First-principles data

Q: What does LDA give for tetragonal Ti2Ru3Al (110) (space group P4/mmm) (8.6-Å-thick slab)?
A: The work function is 4.8 eV.

Task: estimate the r²SCAN result for Si-site Mn (MnSi) (next to 2 Ge and 2 Sn) in orthorhombic Sn3Ge3Si2 (space group Pmm2) (1 in every 8 substituted).
Answer: lattice constant a 4.204 Å, lattice constant b 4.222 Å, lattice constant c 11.98 Å, mean distance from the doped site to its 4 nearest neighbours 2.573 Å and change in volume per atom 0.469 %

Q: What does HSE give for Ir-site Ru (RuIr) in orthorhombic Hf2ZrIrN (space group Cmcm) (1 in every 6 substituted)?
A: The density of states within about 0.4 eV of the Fermi level is 0.326 states/eV per atom.

Q: What does SevenNet-0+D3(BJ) (machine-learned potential) give for a 2D sheet of monoclinic PbMnBr4 (space group P2/m) (3-layer)?
A: The cleavage energy is 0.2 J/m2.